Calculated properties

r2SCAN meta-GGA gives a two-dimensional (2D) nanosheet of BiSbI₆ (remark: doubtful: the cell and its end members may not have kept one structure) an enthalpy of mixing from the two-dimensional end members BiI₃ and SbI₃ of the same structure type of 0.484 meV/atom.